First-principles data

At the r2SCAN level, an O atom (bonded to 2 In and 1 Ga; 3.02 Å from the defect) at an O vacancy holding one H (charge +1; as H on metal; the missing O was bonded to 3 In and 1 Zn; nearest metals Zn at 1.9 Å, In at 2.0 Å, In at 2.4 Å, In at 2.4 Å and Ga at 3.5 Å) in amorphous InGaZnO4 (remark: not checked against measurements; a learned potential made the glass; without the cell's charged background, about 0.2 eV higher per unit of positive charge; with the core hole its sign may differ) shows an initial-state O 1s core-level shift (CLS) from the mean O binding energy in the defect-free film of -0.30 eV and an initial-state oxygen 1s core-electron binding energy minus that of the same atom without the defect of 0.09 eV.